First-principles data

Formula  Symmetry  Case  Functional  Remark  Result
bare, unpassivated (100) TiN  -  surface Ti atom (bonded to 5 N, and to Zn of the adsorbate; 0.1 Å below the adsorbate-free surface's top heavy atom) beside the adsorbed product of the step ZnEt* → Zn* + Et* (earlier: ZnEt2 dissociates at its bond to Et), coverage 0.86 per nm²  PBEsol ΔSCF on r²SCAN+rVV10 geometries  its lab check passed, but had no case like this; its calibration, in a metal, may not carry over; the product may have lower forms  Ti 2p3/2 core-level binding energy relative to EF (calibrated against one experimental peak) 454.78 eV
β-Si3N4(0001) (NH2: 6.0/nm², NH: 6.0/nm²)  -  reaction N-H* + B(OiPr)3 → N-B(OiPr)2* + iPrOH (first ligand exchange), 1.50 nm² cell  transition-state theory on rev-vdW-DF2//r²SCAN+rVV10  r2SCAN+rVV10 missed its lab check on barriers; a higher saddle may lie on the way  log10 of the rate constant (s⁻¹) for reaction from the adsorbed state at 100 °C -4.6; log10 of the rate constant (s⁻¹) for reaction from the adsorbed state at 200 °C -1.0; log10 of the rate constant (s⁻¹) for reaction from the adsorbed state at 300 °C 1.4; log10 of the rate constant (s⁻¹) for reaction from the adsorbed state at 400 °C 3.0
isolated slab with 6 metal-atom layers built from bulk ferroelectric Pca21 Hf0.5Zr0.5O2 in the (001) orientation  -  polar axis c, Hf and Zr in alternate planes, 1×2 cell, with 2 × (OH⁻ added on the positive face and H⁺ added on the negative face), doped with 1 Zn for Hf and 1 O vacancy per 53 Å² cell, dopants in the outermost cation layer at the polarization's negative face  one-shot HSE06 on r²SCAN+rVV10 orbitals and geometries  not checked against measurements; includes a lasting rearrangement of the host  E_sol relative to wurtzite ZnO (taken up) and monoclinic HfO2 (given off) -0.181 eV per Zn
a-InGaZnO4 obtained at a quenching rate of 3 K ps⁻¹  -  O atom (bonded to 1 In, 1 Ga and 1 Zn; 3.17 Å from the defect) at an O vacancy with one H 2.9 Å away (charge -1; as H on metal; the missing O was bonded to 3 In; the metals nearest to the vacant site are In at 1.9 Å, In at 1.9 Å, In at 2.0 Å, Zn at 2.9 Å and Ga at 3.5 Å)  LAK on r²SCAN geometries  such values missed their lab check; a learned potential made the glass; metals trap two of the electrons, and in HSE06 such forms are almost never as stable as charge +1; includes a lasting rearrangement of the glass  ¹⁷O NMR quadrupolar coupling parameter C_Q 3.70 MHz
Cu at the Σ19 (331)[1-10] symmetric tilt grain boundary in fcc Al  -  1.15 solute atoms per nm²  RPBE  the same calculation in r2SCAN missed its lab check  E_seg at the most stable site (reference: most stable site in bulk Al, negative = bound) -0.29 eV
the reaction Ru(CH3NC(CH3)NCH2)(Me-amd)(CO)2* → Ru(Me-amd)(CO)2* + CH3NC(CH3)NCH2* on Al/Ru-terminated RuAl(110)  -  Me-amd: N,N'-dimethylacetamidinate  r²SCAN+rVV10//rev-vdW-DF2  the same calculation in rev-vdW-DF2 missed its lab check; the barrier may be far too high, as the path may not begin at the reactant's lowest pose; the slab's lower magnetic state isn't used  reaction barrier measured from the adsorbed reactant 1.06 eV
4H-silicon carbide  -  Cl_C-Al_Si, 4H polytype, charge +2, on the Si site with 4 C at 1.88 to 1.89 Å and the C site with 4 Si at 1.89 Å, atom: C with 3 Si at 1.85 to 1.88 Å and 1 Al at 1.91 Å, 1.9 Å from the defect  HSE06 ΔSCF on r²SCAN geometries  such values missed their lab check  C 1s XPS chemical shift vs. the equivalent site in the defect-free crystal 0.15 eV; C 1s BE shift referenced to the mean over C sites in the pristine host 0.13 eV
a-In-Zn-O (cation ratio In:Zn = 1:3)  -  O atom (bonded to 2 In and 2 Zn; 3.19 Å from the defect) at an O vacancy with one H 3.5 Å away (charge -1; as H on metal; the missing O was bonded to 1 In and 3 Zn; the metals nearest to the vacant site are Zn at 1.5 Å, Zn at 2.0 Å, Zn at 2.1 Å, In at 2.1 Å and In at 3.5 Å)  r2SCAN  such values missed their lab check; a learned potential made the glass; it may ionize in a larger cell; metals trap two of the electrons, and in HSE06 such forms are almost never as stable as charge +1  ¹⁷O NMR quadrupolar coupling parameter C_Q 2.91 MHz; EFG tensor asymmetry 0.81
3C-SiC:Ti (F-43m, 1.56% of Si sites, [Ti] = 7.6×10²⁰ cm⁻³)  -  periodic array of neutral dopants, at the undoped r2SCAN lattice, no spin-orbit coupling  TASK on r²SCAN geometries  the same calculation in HSE06 missed its lab check  calculated doping-induced band gap change between the host-like band edges 0.050 eV
hexagonal Os (osmium)  P63/mmc, hexagonal  Ir_Os defect  optB86b-vdW on r²SCAN geometries  not checked against measurements  dissolution energy of Ir, referenced to bulk Ir -0.03 eV
amorphous HfO2 on amorphous Al2O3  -  Hf atom (bonded to 6 O at 1.92 to 2.23 Å; 3.0 Å from the defect's centre; 5.9 Å into the amorphous HfO2 from the other interface) at interstitial H (charge +1; 4.7 Å into the amorphous HfO2 from the interface) in a stack  HSE06  one small model of the interface  IAO atomic charge of hafnium in the electronic ground state 1.54 e
hydroxylated α-Al2O3(1-102), with 4.1 terminal OH and 4.1 bridging OH per nm²  -  surface O atom (bonded to H and Al, and to Hf of the adsorbate; accepting an H bond from O; level with the adsorbate-free surface's top heavy atom) beside intact adsorbed HfCl4, coverage 0.82 per nm²  r²SCAN ΔSCF on r²SCAN+rVV10 geometries  its lab check passed, but had no case like this; a bond of the surface opens  O 1s core ionization energy (relative to the vacuum level of the surface with no adsorbate, calibrated using one experimental peak) 536.86 eV; O 1s CLS relative to the substrate component 1.04 eV; initial-state O 1s chemical shift referenced to the substrate signal 0.67 eV; core-hole screening contribution to the O 1s BE shift relative to the substrate signal 0.37 eV
one CH4 molecule on free-standing monolayer h-BN with a 13-atom hole (the three rings about one B) whose 9 rim atoms each carry one H  -  at the transition state for passing through  HSE06-D3(BJ) on r²SCAN+rVV10 geometries  -  calculated Eg at Γ (92-atom periodic sheet) 5.70 eV
diamond-cubic Ge  Fd-3m  B on Ge's site next to S on Ge's site, at the measured lattice, charge 0, spin 1/2, about Cs symmetry, nucleus: Ge with 3 Ge at 2.42 to 2.43 Å, with the most spin  r²SCAN on HSE06 geometries  -  net unpaired spin inside the atomic Voronoi polyhedron 0.455 electrons
cubic Sc2O3  Ia-3  Zn on Sc's site next to a vacancy of Sc, in the lowest form on its migration path  HSE06  the pair may not be bound; a rival form or path lies close; not checked against measurements  lowest eigenvalue of the elastic dipole tensor in charge state -4, with the Fermi level at the VBM (positive for lattice expansion) 11.9 eV; intermediate principal value of the elastic dipole tensor (positive = expansive) for charge state -4, Fermi level at the VBM 12.9 eV; most positive principal value of the elastic dipole tensor for charge state -4, Fermi level pinned at the VBM (positive for an expansive defect) 19.8 eV
GaN(0001), with three F for every four top Ga atoms  -  reaction Ga(Me2amd)* + F* + H(Me2amd)(g) → Ga(Me2amd)2* + HF(g) (Me2amd = N,N'-dimethylacetamidinate) at a top Ga atom (originally bonded to 3 N and 3 F), 1.40 nm² cell  RPBE//r²SCAN+rVV10  not checked against measurements; a state may be metastable; the polar slab has an unscreened field  reaction energy ΔE for taking up the ligand 2.92 eV